Compound & Symmetry & Theory & Result \\
\hline
C12H14N2O3S & P-1 & r2SCAN+rVV10 shifted to the HSE06 gap & 589 nm refractive index along an indicatrix axis inclined at 19° to a 1.58; principal index of refraction at λ = 589 nm with vibration direction 31° from c 1.91; RI at 589 nm (vibration direction 14° from b) 1.98 \\
CuFr$_2$BrCl$_6$ & I4/mmm, no. 139 & r2SCAN+rVV10 shifted to the HSE06 gap & n$_o$(589 nm) 0.88; refractive index for 589 nm light polarised parallel to the c-axis 2.39 \\
Sn$_2$PuNaTe$_4$ & P2/m, no. 10 & r2SCAN+rVV10 shifted to the HSE06 gap & index of refraction along b at a wavelength of 589 nm 3.31; principal index of refraction at λ = 589 nm with vibration direction 52° from c 3.59; 589 nm refractive index along an indicatrix axis inclined at 33° to a 3.93 \\
MoNa$_2$Te$_4$O$_{12}$ & C2/c, no. 15 & r2SCAN shifted to the HSE06 gap & index of refraction along b at a wavelength of 589 nm 2.12; 589 nm refractive index along an indicatrix axis inclined at 11° to a 2.18; principal index of refraction at λ = 589 nm with vibration direction 25° from c 2.26 \\